Calculated properties

| Crystal | Symmetry | System | Functional | Remark | Cell spin magnetic moment [μ_B] | Largest atomic spin magnetic moment [μ_B] |
|---|---|---|---|---|---|---|
| InGa6P7 | R3, no. 146 | Va_P^{×} (site 3 of 3), supercell of 28 atoms | DFT-PBEsol | doubtful: the moment doesn't fit the electron count, so bands are partly filled on this k-mesh | 0.777 | 0.053 |
| B24AuSi7 | Cm, no. 8 | dopants on nearby sites | DFT (LDA) | doubtful | 0.181 | 0.015 |
| In6N5As | P3m1, no. 156 | Va_In^{×} (site 6 of 6), supercell of 36 atoms | DFT (LDA) | doubtful: the moment doesn't fit the electron count, so bands are partly filled on this k-mesh | 1.376 | 0.379 |
| HfTi3Ni4Si4 | P-43m | neutral Ni-on-Ti antisite, 24-atom cell | mBJ | doubtful: the moment doesn't fit the electron count, so bands are partly filled on this k-mesh | 3.392 | 1.100 |
| YSbS3 | P21/m | Si substituting for Sb, 1 in 6 | DFT-r2SCAN | - | 1 | 0.256 |
| Ba4Ta2O9 | P63/m | Pb substituting for Ta, 1 in 4 | r2SCAN+rVV10 | - | 0.994 | 0.241 |
| ilmenite-type zinc metatitanate | R-3, no. 148 | As_Zn, on 1 of 8 sublattice sites | DFT-r2SCAN | - | 1 | 0.257 |
| La2STe2 | Cmc21, no. 36 | Bi_Te (10-fold site), on 1 of 12 sublattice sites | DFT (LDA) | - | 1 | 0.571 |